Calculated properties

Hf3TiO2 [C2/m] was studied in r²SCAN, where its DOS within ~0.4 eV of EF equals 0.376 states/eV per atom.

Pd2AlGe [P21/c] was studied in GGA-PBEsol, where its DOS within ~0.4 eV of EF equals 0.266 states/eV per atom, its GH equals 51.27 GPa, its aggregate Young's modulus Y (VRH) equals 137.2 GPa, its isotropic Poisson ratio (VRH) equals 0.338, its aggregate compressional wave velocity VP equals 4.994 km/s and its vt (polycrystal) equals 2.472 km/s.

Al3CuLiNiZr3 [No. 190] (at p = 12 GPa) was studied in GGA-PBEsol, where its DOS within ~0.4 eV of EF equals 0.623 states/eV per atom.

Pt4Co [No. 139] (spins antiparallel between neighbouring (101) planes) was studied in r2SCAN-L, where its DOS within ~0.4 eV of EF equals 1.296 states/eV per atom and its maximum spin magnetic moment on a single atom equals 1.889 μ_B.

Within HSE06+D3(BJ), C10H6Br2AgI4N2 [No. 2] (at p = 1 GPa) (remark: doubtful: the average over energy may be far from the value at the Fermi level itself, and can even change the other way) is found to have a DOS within ~0.4 eV of EF of 0.113 states/eV per atom.

Within rVV10, C6H10Te6 [No. 5] (at p = 6 GPa) is found to have a DOS within ~0.4 eV of EF of 0.202 states/eV per atom.

Within vdW-DF2, CoPb2 [Fddd] (on the lattice of CoIn2) is found to have a DOS within ~0.4 eV of EF of 0.693 states/eV per atom.

Within LAK, Hg5MgSe6 [No. 155] (using the MgPb5Se6 cell parameters) is found to have a DOS within ~0.4 eV of EF of 0.309 states/eV per atom.